Computed values

ScInAl2O6 [R3], neutral In vacancy, 40-atom cell; GGA-PBE; net spin magnetization integrated over the cell: 2.999 μB; highest spin moment of any atom: 0.412 μB
Mg2SnSiN4 [I-4, No. 82], neutral vacancy on the magnesium sublattice (site 1 of 2), supercell size: 32 atoms; r²SCAN; net spin magnetization integrated over the cell: 2 μB; highest spin moment of any atom: 0.343 μB